Computed values

r2SCAN predicts that NbNi$_{2}$Pt$_{8}$ (C2/m) has a plasma frequency of 3.10 eV, a rms Fermi velocity of 2.38 ×10⁵ m/s, a resistivity times mean free path of 13.8 ×10⁻¹⁶ Ω m², a lowest plasma frequency of 2.79 eV, a highest plasma frequency of 3.28 eV and a resistivity times mean free path along best axis of 12.0 ×10⁻¹⁶ Ω m².
r2SCAN gives LaYRu$_{4}$ (R3m) a plasma frequency of 3.25 eV, a rms Fermi velocity of 2.62 ×10⁵ m/s, a resistivity times mean free path of 14.9 ×10⁻¹⁶ Ω m², a lowest plasma frequency of 2.73 eV, a highest plasma frequency of 3.48 eV and a resistivity times mean free path along best axis of 12.8 ×10⁻¹⁶ Ω m².
r2SCAN+rVV10 predicts that Ba$_{3}$Pt$_{2}$Bi$_{4}$ (C2/m) has a plasma frequency of 1.50 eV, a rms Fermi velocity of 3.39 ×10⁵ m/s, a resistivity times mean free path of 81.5 ×10⁻¹⁶ Ω m², a lowest plasma frequency of 0.93 eV, a highest plasma frequency of 1.76 eV and a resistivity times mean free path along best axis of 61.6 ×10⁻¹⁶ Ω m².
r2SCAN gives Sc$_{2}$RhPd (P4/mmm) a plasma frequency of 5.48 eV, a rms Fermi velocity of 6.07 ×10⁵ m/s, a resistivity times mean free path of 10.8 ×10⁻¹⁶ Ω m², a lowest plasma frequency of 4.81 eV, a highest plasma frequency of 6.61 eV and a resistivity times mean free path along best axis of 8.02 ×10⁻¹⁶ Ω m².
r2SCAN gives Sc$_{8}$CP$_{3}$S$_{4}$ (R-3m) a plasma frequency of 4.23 eV, a rms Fermi velocity of 6.19 ×10⁵ m/s, a resistivity times mean free path of 17.6 ×10⁻¹⁶ Ω m², a lowest plasma frequency of 3.90 eV, a highest plasma frequency of 4.39 eV and a resistivity times mean free path along best axis of 16.6 ×10⁻¹⁶ Ω m².
r2SCAN predicts that ε-hafnium dihydride has a plasma frequency of 4.10 eV, a rms Fermi velocity of 6.01 ×10⁵ m/s, a resistivity times mean free path of 18.5 ×10⁻¹⁶ Ω m², a lowest plasma frequency of 4.10 eV, a highest plasma frequency of 4.11 eV and a resistivity times mean free path along best axis of 18.0 ×10⁻¹⁶ Ω m².
r2SCAN predicts that MoZn$_{6}$ (Fm-3m) has a plasma frequency of 3.02 eV, a rms Fermi velocity of 3.72 ×10⁵ m/s, a resistivity times mean free path of 26.9 ×10⁻¹⁶ Ω m² and a spin polarisation of current of -10 %.
r2SCAN predicts that ZrTi$_{2}$Pd$_{9}$ (P4/mmm) has a plasma frequency of 2.15 eV, a rms Fermi velocity of 2.97 ×10⁵ m/s, a resistivity times mean free path of 39.6 ×10⁻¹⁶ Ω m², a lowest plasma frequency of 1.68 eV, a highest plasma frequency of 2.35 eV and a resistivity times mean free path along best axis of 35.4 ×10⁻¹⁶ Ω m².